First-principles data

At the r2SCAN level, ScZr<sub>11</sub> in P6/mmm, no. 191 shows a DOS at E<sub>F</sub> of 0.87 per eV per atom.